DFT results

At the PBEsol level, B2AlP2As (P3m1) shows a calculated min. direct gap of 1.455 eV.
According to PBE, Ga3PBi2 (#44) has a density of states N(E) averaged over approximately EF ± 0.2 eV of 0.088 states/eV per atom.
According to SevenNet-0 (machine-learned potential), TaTiBa2O6 (#123) (at a pressure of 12 GPa) has an atomic volume of 12.9 A^3/atom.
At the PBEsol level, Ba2CeMoS6 (P4/mmm) shows a ρ_calc of 4.647 g/cc, a ⟨dNN⟩ of 2.646 Å, a unit cell dimension a of 5.019 Å, a unit cell dimension c of 9.970 Å and a mean first-shell distance at the S site of 2.477 Å.
According to PBEsol, SrCaPb2S6 (I-42m) (remark: doubtful) has a density of states N(E) averaged over approximately EF ± 0.2 eV of 0.077 states/eV per atom.
At the PBEsol level, FeAs4 (#15) ((100) plane strained biaxially by +4.5%, remaining dimensions unchanged) shows a ⟨dNN⟩ of 2.384 Å, a min. As–1NN distance of 2.362 Å and a distance from arsenic to the furthest atom in its first coordination sphere of 2.654 Å.
According to PET-OMat-S (machine-learned potential), ordered CdSe0.5Te0.5 (#156) ((0001) plane strained biaxially by -3%) has a lowest zone-centre optic mode frequency (negative when imaginary) of 29.13 cm^-1.
At the PET-OMat-S (machine-learned potential) level, ordered Ge0.7Si0.3 (#160) shows a lowest zone-centre optic mode frequency (negative when imaginary) of 49.35 cm^-1.
At the AM05 level, ordered Al0.2Ga0.8 (#125) shows an atomic volume of 18.2 A^3/atom.
According to HSE06@PBE, ordered Ge2.5Si0.5N4 (#166) has a calculated min. direct gap of 3.252 eV.
At the PBE+D4 level, ordered Al0.625In0.125Ga0.25P0.25As0.75 (#6) shows a hole effective mass (harmonic mean over directions) of 0.316 m0.
According to PBE, MnRuIrSn7 (Fmm2) has a unit cell dimension a of 9.530 Å, a length of lattice vector b of 13.37 Å and a unit cell dimension c of 13.41 Å.